Compound, Space group, Case, Functional, Remark, Substitutional energy [eV]
monoclinic ordered MgGe0.5Si0.5N2, Pc, "C_N (site 1 of 4), 1 out of 16", PBE+D3, doubtful: it includes the strain energy of another functional's geometry, 4.1